Calculated properties

DFT (PBE) run on LuYZrTa (Pmm2, No. 25) finished: average DOS within approximately ±0.2 eV of the Fermi level = 1.062 states/eV per atom, average Fermi velocity = 2.411 10⁵ m/s
LAK run on ordered Hf0.5Ti0.5B2 (P6/mmm, No. 191), +3.6% uniaxial deformation along [0001] finished: calculated bandgap = 0.0 eV
DFT (PBEsol) run on ordered Ga0.4Al0.6P0.4As0.6 (R3m, No. 160), +1% uniaxial deformation along [1-100] finished: volume = 22 Å³ per atom
DFT (PBEsol) run on wurtzite AlN finished: calculated bandgap = 4.0 eV; vs lab value: band gap 6.2 eV (wurtzite, 300 K, direct)
rev-vdW-DF2 run on B6N5P (P-6m2, No. 187) (remark: without LO-TO splitting) finished: top zone-centre optical mode = 1769 cm^-1
r2SCAN+rVV10 run on ScYAl2O6 (P4/mmm, No. 123) finished: conduction-band effective mass = 0.72 m₀
DFT (PBEsol) run on ordered Cd0.5Zn0.5S0.5Se0.5 (P3m1, No. 156) finished: volume = 23 Å³ per atom
DFT (PBEsol) run on zinc-blende CuCl (F-43m, No. 216), initialized in the R3m phase finished: energy relative to wurtzite = -0.64 meV atom⁻¹
rev-vdW-DF2 run on ZnSn3O4 (P4mm, No. 99) finished: conduction-band effective mass = 0.57 m₀
PBE+D4 run on K2NaGaCl6 (Fm-3m, No. 225) (remark: doubtful: it includes the strain energy of another functional's geometry) finished: ΔEf = -1.7 eV/atom
r2SCAN meta-GGA run on ordered Ga0.5Al0.5P (Cm, No. 8), uniaxial [010] strain of +2.4%, laterally clamped finished: average distance from each atom to its closest neighbor = 2.376 Å, shortest Al nearest-neighbour distance = 2.372 Å, maximum distance from Al to its first-shell neighbors = 2.390 Å
GW (G0W0@PBEsol) run on ordered Al0.75Ga0.25As (P-43m, No. 215) finished: calculated bandgap = 1.8 eV; vs lab value: Al0.75Ga0.25As (alloy, F-43m): band gap 2.0 eV (300 K, indirect, Schottky barrier photoresponse)
r2SCAN+D4 run on CuGaO2 (I4mm), at 8 GPa finished: average DOS within approximately ±0.2 eV of the Fermi level = 0.316 states/eV per atom, average Fermi velocity = 4.747 10⁵ m/s
PET-OMat-S+D3(BJ) (machine-learned potential) run on ordered CsCl0.5Br0.5 (R-3m, No. 166) finished: volume = 45 Å³ per atom
MACE-MPA-0 (machine-learned potential) run on Nb6AlSiC4 (P-6m2, No. 187) finished: volume = 13 Å³ per atom
DFT (PBE) run on Ga3AsSb2 (Imm2, No. 44), +1% uniaxial deformation along [010] finished: E_strain = 0.696 meV atom⁻¹, uniaxial stress σ (positive in tension) = 0.810 GPa
DFT (PBE) run on antiperovskite Fe3NiN finished: volume = 11 Å³ per atom
DFT (PBEsol) run on TaGeSi (P3212, No. 153), under biaxial strain of +1% in the (11-20) plane finished: cell length a = 4.884 Å, c-axis length = 6.712 Å, theoretical density = 10.20 g/cm³, average distance from each atom to its closest neighbor = 2.629 Å, shortest Ta nearest-neighbour distance = 2.646 Å, maximum distance from Ta to its first-shell neighbors = 2.885 Å
SevenNet-l3i5 (machine-learned potential) run on GdZnPb (P63/mmc, No. 194) (remark: doubtful: it relaxed to a cell whose proportions differ from the given one's by over 8%) finished: modulus of rigidity (Hill average) = 13.16 GPa, aggregate Young's modulus Y (VRH) = 36.41 GPa, C11 = 79.88 GPa, C12 = 58.08 GPa, C13 = 44.96 GPa, C33 = 48.11 GPa
PBE+D3(BJ) run on ordered ZrS0.25Se1.5Te0.25 (Pm, No. 6) finished: average Zr-site bond length (6 nearest neighbors) = 2.714 Å
r2SCAN meta-GGA run on Na4Cu3FeF12 (Amm2, No. 38) finished: largest local magnetic moment (spin contribution) = 4.230 μ_B
PBE+D3(BJ) run on MoReS2Se2 (P-6m2, No. 187) finished: ΔEf = -0.6 eV/atom
DFT (PBEsol) run on Ti2TaWAl8 (Imm2, No. 44), +1.5% uniaxial deformation along [100] finished: average DOS within approximately ±0.4 eV of the Fermi level = 0.508 states/eV per atom, E_strain = 1.650 meV atom⁻¹, uniaxial stress σ (positive in tension) = 2.207 GPa
HSE06 hybrid DFT run on CsSnClI2 (Pmmm), -1% uniaxial strain along [010] finished: calculated Eg (direct) = 2.427 eV
DFT (PBEsol) run on TiVO4, 2D form, uniaxially strained in-plane by +0.75%, normal to a shortest lattice vector finished: cell length a = 2.905 Å, b-axis lattice constant = 5.113 Å, average distance from each atom to its closest neighbor = 1.937 Å, thickness between the outermost atoms = 1.933 Å, shortest Ti nearest-neighbour distance = 1.949 Å, maximum distance from Ti to its first-shell neighbors = 1.979 Å
DFT (PBEsol) run on Hf3P2S3 (P-62m, No. 189), under biaxial strain of -0.5% in the (0001) plane finished: average DOS within approximately ±0.2 eV of the Fermi level = 0.160 states/eV per atom
GW (G0W0@PBE) run on ordered In0.5Al0.5N (P3m1, No. 156), uniaxial [0001] strain of +2%, laterally clamped finished: calculated bandgap = 1.5 eV; vs lab value: In0.5Al0.5N (alloy, wurtzite, P63mc): optical gap 2.56 eV (film, sputtered on sapphire, degenerate n-type 10^20-10^21 cm-3, Burstein-Moss shifted)
PBE+D3(BJ) run on NaAgBrI (R3m) finished: volume = 28 Å³ per atom
DFT-LDA run on CdAl2SiO6 (P-3m1, No. 164) (remark: doubtful: it includes the strain energy of another functional's geometry) finished: ΔEf = -2.5 eV/atom
DFT (PBE) run on NiTa2S4, 2D form, lattice parameters set to LiTa2S4 values finished: vacuum work function = 5.7 eV
DFT-LDA run on ordered W0.75Mo0.25O3 (P4/mmm, No. 123), under biaxial strain of -2% in the (110) plane finished: volume = 13 Å³ per atom
DFT (PBE) run on Pb2HfGeSi2N8 (Cm, No. 8), lattice parameters set to Sn2HfGeSi2N8 values finished: calculated Eg (direct) = 0.731 eV